Calculated properties

HfO2 in Pca21, C on O's site next to F on O's site, charge +2, spin 1/2, on the O site with 3 Hf at a mean 2.10 Å and the O site with 3 Hf at a mean 2.10 Å, about C1 symmetry, nucleus: F with 3 Hf at 2.15 to 2.43 Å, part of the defect, 2.76 Å from the atom with the most spin / HSE (remark: the electron may be partly the host's own; in a test radical the isotropic part was over 25% off the all-electron value) / principal fluorine-19 hyperfine coupling closest to zero 43.2 MHz / intermediate-magnitude principal value of the ¹⁹F hyperfine tensor 43.6 MHz / ¹⁹F hyperfine A-tensor eigenvalue with the largest absolute value 97.9 MHz / core-polarization contribution to the isotropic ¹⁹F hyperfine constant -10.1 MHz
ZnMgO2 in Pmc2_1, Au interstitial defect, alloy with ordered site occupancies / DD-RSH-CAM (remark: a lower state may be missing; a further charge may be stable; this method missed its lab check) / highest stable defect charge state 3 e / minimum stable charge state 0.00 e
dimerized Si(100) (2×1) with a single F chemisorbed on every dimer atom, one impact of a neutral 5 eV F atom, normal incidence, impact parameter 1.31 Å to Si (2.5 Å below the top) and 0.63 Å to another Si (3.9 Å below the top), slab at 0 K / r2SCAN+rVV10 on r2SCAN geometries (remark: not checked against measurements; one trajectory, not a mean) / long-term energy change, relaxed F-bearing slab and sputtered species at rest, relative to the intact slab plus the free F projectile -2.23 eV
α-cristobalite SiO2(101) with a single-silanol density of 4.9 nm⁻², band of the Si-O stretch of OH bonded to Si (mixed with the motion of the slab's own bonds; the lower in wavenumber of 2 such; one mode per cell) at the reacting site before the step O-HfI3* + H2O → O-HfI2(OH)* + HI (earlier: HfI4 binds at O-H and loses I as HI), cell area 1.6 nm² / rev-vdW-DF2 (remark: such values missed their lab check in r2SCAN+rVV10) / vibrational frequency in the harmonic approximation 905 1/cm
B-niobium pentoxide, substitutional Pb on the Nb site / DD-RSH-CAM / d_min(Pb–O), q = -3 2.26 Å / Pb dopant offset from the lattice site at q = -3 0.31 Å
SiC in F-43m, in compression along [100], other stresses relaxed / r²SCAN / elastic strain energy per atom under a compressive strain of 0.8% 0.7 meV per atom / elastic strain energy per atom under a compressive strain of 2% 4.5 meV per atom / elastic strain energy per atom under a compressive strain of 4% 17.5 meV per atom / elastic strain energy per atom under a compressive strain of 6% 38.7 meV per atom / elastic strain energy per atom under a compressive strain of 8% 67.4 meV per atom / elastic strain energy per atom under a compressive strain of 10% 103.2 meV per atom
MoCp2 adsorbed on Si-terminated Mo5Si3(110) / rev-vdW-DF2 (remark: this method missed its lab check) / formation energy, ΔE_form, using solid Mo, CH4 gas and H2 gas as references 9.90 eV
Al-doped tetragonal (P42/nmc) ZrO2 with Al on 12.5% of cation sites and compensating vacancies on 3.12% of O sites, in-plane lattice fixed to the polar phase's (001) plane at 0% biaxial strain, most stable orientation of this phase, one Zr28Al4O62 special quasirandom structure / GGA-PBEsol (remark: the same calculation in r2SCAN+rVV10 missed its lab check; the tetragonal cell is distorted, and is tetragonal only on average) / direction-averaged clamped-strain static permittivity 30.0 / strain-clamped static relative permittivity normal to the film, fourfold axis perpendicular to the film normal 34.6 / lowest eigenvalue of the clamped static dielectric tensor 22.4 / intermediate principal component of the static permittivity tensor (clamped) 30.6 / ε_max^S (static, largest principal value) 37.1
H at an interstitial site in amorphous Sn-Zn oxide (Sn:Zn = 1:1 at. ratio), +1 charge state, OH with O bonded to Sn×2 (2.10/2.11 Å), d(H···O) = 2.09 Å to the next O / r²SCAN (remark: a learned potential made the glass; this method's wavenumbers just missed their lab check) / harmonic O–H stretch wavenumber 3553 1/cm / O–H bond length 0.976 Å / Bader charge of the hydrogen atom 0.64 e
zinc-blende SiGe in F-43m, B on Ge's site next to a vacancy of Ge, an ordered alloy, net spin 0 μB at charge -1 and 1 μB at charge -2, in a metastable form at charge -1 / DD-r2SCAN (remark: the same atoms are lower as another defect; the spin is unsure; the pair isn't bound at some charges; such values missed their lab check) / vertical optical emission energy, conduction band to defect, charge -1 before capture 0.35 eV / E_opt (vertical), electron photoionization to the conduction band from charge -2 0.67 eV / vertical transition energy for radiative hole capture, initial charge state -2 0.43 eV / vertical optical transition energy for hole ionization at q = -1 0.74 eV
gaseous Pt(OH)(hfac), name: (hexafluoroacetylacetonato)(hydroxo)platinum / binary-encounter-Bethe (BEB) theory on G0W0 levels//ωB97X-D3(BJ) (remark: not checked against measurements) / 10 eV total electron ionisation (EI) cross-section 0.0909 Å² / 12 eV total electron ionisation (EI) cross-section 0.870 Å² / 15 eV total electron ionisation (EI) cross-section 2.57 Å² / 20 eV total electron ionisation (EI) cross-section 6.58 Å² / 30 eV total electron ionisation (EI) cross-section 14.3 Å² / 50 eV total electron ionisation (EI) cross-section 22.4 Å²
fluorinated (111) facet of bixbyite In2O3 carrying 3.4 F per square nanometre, reaction In(CH3COO)2* + F* + CH3COOH(g) → In(CH3COO)3* + HF(g) at a top In atom (originally bonded to 3 O and 3 F), 1.78 nm² surface cell / rev-vdW-DF2//r2SCAN+rVV10 (remark: not checked against measurements; a state may be metastable) / reaction energy for uptake of the ligand -0.02 eV
breakdown of Mo(C6H6)2 already adsorbed on molybdenum (321) into Mo(C6H6)* and C6H6* / harmonic transition-state theory on rev-vdW-DF2 (remark: this method missed its lab check on barriers; close to its periodic image, so may depend on the cell's size; the barrier may be too low, as DFT didn't follow the whole path; DFT didn't follow the whole path; an earlier saddle may be higher) / log10 of the reaction probability per incident gas molecule at 300 °C 0.0
a-In-Ga-O (cation ratio In:Ga = 2:1), metal atom (of those within 4 Å) whose 1s level changes most at an O vacancy (charge +2) / HSE06 on r2SCAN geometries (remark: such values missed their lab check, which had only other elements; a learned potential made the glass; some sites include a lasting rearrangement of the glass) / ¹¹⁵In C_Q magnitude (mean of 21 In sites) 283 MHz / ¹¹⁵In quadrupole coupling e²qQ/h (C_Q), smallest magnitude among 21 sites occupied by In 77 MHz / magnitude of the ¹¹⁵In NQCC C_Q, highest of 21 In-occupied sites 501 MHz / standard deviation (1σ) of the magnitude of the ¹¹⁵In quadrupolar coupling constant C_Q over 21 In sites 93 MHz / mean magnitude of the ¹¹⁵In quadrupolar coupling constant C_Q over the 4 sites coordinated by 4 O 356 MHz / mean magnitude of the ¹¹⁵In quadrupolar coupling constant C_Q over the 12 sites coordinated by 5 O 293 MHz
Ge–Ge bond scission in GeH(GeH3)(OH)-GeH3 (Ge cluster model) by aqueous OH⁻ in the presence of N(CH3)4⁺, explicit solvation by 3 extra waters, 1 molar etchant in preassociated form, associative channel / PBE0-D3(BJ)/SMD//B3LYP-D4 (remark: this method missed its lab check; the change with temperature is unreliable; ωB97M-V's barriers for Ge and SiGe are far above those from measured etch rates) / log10 of the reaction rate per bond in 1/s from the Eyring equation at 80 °C with the preassociated etchant complex at 1 M 1.6
magnesium oxide in Fm-3m, complex of substitutional N on the O site and substitutional N on the O site, charge +2, D2h symmetry, atom: the other of the defect's two N, with 1 N and 4 Mg as neighbours / r²SCAN / maximum eigenvalue of the atom's 3×3 on-site Hessian block (all other atoms frozen) 45.4 eV/Å² / on-site IFC (intermediate axis, other atoms fixed) 19.0 eV/Å² / on-site IFC (softest axis, other atoms fixed) 7.66 eV/Å²
clean Y2O3(111) slab with the bixbyite structure, reaction YCl3(THF)* + 3 H* (on O) → Y vacancy holding 3 H + YCl3(THF)(g) at a top Y atom (originally bonded to 5 O), 1.94 nm² surface cell / HSE06-D3(BJ)//r2SCAN+rVV10 (remark: not checked against measurements; a state may be metastable) / E_des of the etch product 6.75 eV
six-coordinate site of α-AlF3(01-12), reaction Al(NH2)* + F* + NH3(g) → Al(NH2)2* + HF(g) at a top Al atom (originally bonded to 6 F), 1.92 nm² surface cell / HSE06-D3(BJ)//r2SCAN+rVV10 (remark: not checked against measurements) / reaction energy for uptake of the ligand 0.47 eV
one Pd atom filling a single Ni vacancy 4.2 Å beneath the Al/Ni-terminated (110) facet of NiAl / rev-vdW-DF2 (remark: this method missed its lab check on pure metals) / E_f(Pd_Ni) vs. solid Pd and FM bulk Ni -0.18 eV
cubic scandium oxide, complex of a H interstitial defect and an O vacancy, charge state +1, C1 symmetry / PBEsol at r2SCAN's lattice (remark: the H fills the vacancy) / ⟨d(H–Sc)⟩ over 4 Sc neighbors of the defect H 2.225 Å
Si-terminated hexagonal MoSi2(10-11) slab with O in a subsurface interstitial position, oxygen overlayer of 5.6 atoms/nm² (4 per cell), most loosely bound atom at its most stable interstitial site 2.15–4.3 Å deep, others left adsorbed / r2SCAN+rVV10 on rescaled rev-vdW-DF2 geometries (remark: the same calculation in rev-vdW-DF2 missed its lab check on pure metals) / energy relative to adsorbed O 3.58 eV
Al2SiO5 glass, reaction Al-O + HCl → Al-Cl + H-O of one molecule with one Al-O bond, averaged over 3 representative bonds / PBE0-D3(BJ) on r2SCAN+rVV10 geometries (remark: the same calculation in r2SCAN+rVV10 missed its lab check on reaction energies; a learned potential made the glass; the search is unsure in glasses with a metal; many such bonds gave no path; at some sites the attacked bond doesn't fully break) / ΔrE relative to the infinitely separated molecule and glass, negative if exoergic 1.45 eV
substitutional C on an O site with added H near the amorphous SiO2/amorphous InGaZnO4 interface, at a depth of 2.5 Å in amorphous InGaZnO4 from interface 2 / r²SCAN (remark: one site in one model; a metastable level in HSE06; the glass itself may hold the carrier; includes a wider rearrangement of the stack; an unsure charge correction; its depth differs with its charge; the same calculation in HSE06 missed its lab check) / +2/+1 CTL referenced to the VBM of amorphous InGaZnO4 1.20 eV
normal spinel magnesium aluminate, substitutional Cd on the Mg site, Δμi = 0 for all elements, relative to the elemental phases / r2SCAN with HSE06 band edges (remark: not checked against measurements) / formation energy with the Fermi level at midgap 4.09 eV / thermodynamically stable charge state at EF = E_VBM + Eg/2 0.00 e
amorphous In-Ga oxide (In:Ga = 1:2), Ga atom (bonded to 4 O; to 5 O without the defect; 3.03 Å from the defect) at an O vacancy holding one H (charge +1; as H on metal; the missing O was bonded to 1 In and 3 Ga; nearest metals Ga at 1.9 Å, Ga at 1.9 Å, Ga at 2.4 Å, In at 2.7 Å and Ga at 3.2 Å) / LAK on r2SCAN geometries (remark: such values missed their lab check; a learned potential made the glass) / ⁷¹Ga NMR quadrupolar coupling parameter C_Q -17.5 MHz
a-In–Ga–Zn–O with cation ratio In:Ga:Zn = 3:2:1, In atom (bonded to 5 O; 3.66 Å from the defect) at an O vacancy with one H 3.5 Å away (charge -1; as H on metal; the missing O was bonded to 1 Ga and 3 Zn; the metals nearest to the vacant site are Zn at 1.5 Å, Ga at 1.7 Å, Zn at 2.0 Å, In at 3.3 Å and Ga at 3.5 Å) / r²SCAN (remark: not checked against measurements; a learned potential made the glass; metals trap two of the electrons, and in HSE06 such forms are almost never as stable as charge +1; without the cell's charged background, about 0.2 eV higher per unit of positive charge; with the core hole its sign may differ) / ΔEB(In 1s, initial state) with respect to the pristine-film In average -0.29 eV / initial-state chemical shift of the In 1s XPS binding energy from the same atom's defect-free value 0.11 eV
a-In-Zn-O (cation ratio In:Zn = 1:3), Zn atom (bonded to 4 O; 3.11 Å from the defect) at an O vacancy (charge 0; the missing O was bonded to 2 In and 2 Zn; nearest metals Zn at 1.8 Å, In at 2.2 Å, In at 2.2 Å, Zn at 2.4 Å and Zn at 3.1 Å) / HSE06 on r2SCAN geometries (remark: such values missed their lab check; a learned potential made the glass; it may ionize in a larger cell) / electric quadrupole interaction constant C_Q(⁶⁷Zn) -18.5 MHz
Ru in P63/mmc, randomly placed Zr atoms on Ru sites, 6.2 per 100 lattice sites / LDA on PBEsol geometries / N(EF) 0.83 states/(eV atom)
a free-standing (100) film of 6 cation layers cut from polar orthorhombic (Pca21) Hf0.5Zr0.5O2, polar axis c, Hf and Zr in alternate planes, 1×2 cell, bare, doped with 2 Ga for Hf and 1 O vacancy per 51 Å² cell, dopants in the outermost cation layer at the face with the lower vacuum level before doping / PBEsol on r2SCAN+rVV10 geometries (remark: the same calculation in r2SCAN+rVV10 missed its lab check; the doped film is only metastable; the doped film is only metastable with the dopants in the middle) / Ga segregation energy from the middle of the slab, negative values favourable -1.249 eV per Ga
the aqueous oxidation of the Si-C bond of Si(OH)2F-CH3 (a cluster model of a low-k organosilicate) by H2SO5, 3 further explicit waters, etchant at 1 mol/L, its parts already together, multistep oxidation / ωB97M-V/C-PCM//B3LYP-D4 (remark: this method missed its lab check; in ωB97M-V/SMD it lies below a neighboring minimum, so is no barrier from that side) / ΔG(separated reactants → TS1) for Si-O formation with 2 H transfers at 25 °C 59.5 kJ mol⁻¹
alpha-Al2O3 in R-3c, C on O's site next to Si on Al's site, charge +2, spin 1/2, about C1 symmetry, nucleus: Al with 6 O at 1.83 to 2.01 Å, 2.95 Å from the atom with the most spin / r2SCAN on HSE06 geometries (remark: the isotropic part lacks core polarization) / isotropic component of the aluminum-27 hyperfine interaction 16.7 MHz / ²⁷Al dipolar hyperfine coupling b (A∥ = a_iso + 2b) 1.66 MHz
W5Si3 in I4/mcm, W5Si3-type structure, in tension along [001], other stresses relaxed / GGA-PBEsol (remark: past the first instability in r2SCAN) / σ_true (tension, ε = 37.5%) 33.7 GPa / σ_true (tension, ε = 40%) 33.7 GPa / σ_true (tension, ε = 42.5%) 33.2 GPa / σ_true (tension, ε = 45%) 32.2 GPa